DFT results

compound  space group  method  net magnetization [Bohr magnetons per atom]
Ba8CoTi3Si8O32  P4, No. 75  r2SCAN+U  0.10
Cu2RhBr6  C2/m  r2SCAN+U+rVV10  0.11
Y2MnC2  Pnma  r²SCAN  0.00
CsMnZrF7  Cmcm, No. 63  r2SCAN+U  0.00